Calculated properties

C₁₀H₁₂As₂ (space group P1̄, no. 2) by r2SCAN+D3(BJ) => E_f 0.01 eV atom⁻¹
ScAgSe2 (space group C2/m) by rSCAN (remark: doubtful: it includes the strain energy of another functional's geometry) => E_f -1.26 eV atom⁻¹
CaIn2Se4 (space group P-42m) by r²SCAN => E_f -1.06 eV atom⁻¹
ZnInLaTe₃ (space group Cmcm, no. 63) by PBEsol => E_f -0.77 eV atom⁻¹
Ga₄Al₂As₃Bi₃ (space group P3m1, no. 156) by r²SCAN => E_f -0.18 eV atom⁻¹
D022 Pd₃V by PET-OMat-S (machine-learned potential) => E_f -0.26 eV atom⁻¹
CsKBi3 (space group Fmmm) by PBEsol => E_f -0.28 eV atom⁻¹
Cu₅Ni₄Ti (space group P4/mmm, no. 123) by PBEsol => E_f 0.04 eV atom⁻¹
In₄SbAs₃Si₄S₄ (space group R3m, no. 160) by PET-OMat-S (machine-learned potential) => E_f 0.00 eV atom⁻¹
CaMgTi4O8 (space group Amm2) by LDA (remark: doubtful: it includes the strain energy of another functional's geometry) => E_f -3.33 eV atom⁻¹
Sb₄SeSTe₄ (space group Pm, no. 6) by r2SCAN+D3(BJ) => E_f -0.16 eV atom⁻¹
Sn₇Nb₁₀ (space group P3̄1m, no. 162) by rev-vdW-DF2 (remark: doubtful: it includes the strain energy of another functional's geometry) => E_f -0.11 eV atom⁻¹
YSbS (space group P4/nmm, no. 129) by PET-OMAD-S (machine-learned potential) => E_f -1.47 eV atom⁻¹
Ra2Sr2SiGe (space group P-4m2) by PBEsol => E_f -0.30 eV atom⁻¹
Pt₃ZrGe₂Si₂ (space group Pm, no. 6) by AM05 (remark: doubtful: it includes the strain energy of another functional's geometry) => E_f -0.52 eV atom⁻¹
Y₂CF₂ (space group P3̄m1, no. 164) by SevenNet-0 (machine-learned potential) => E_f -2.45 eV atom⁻¹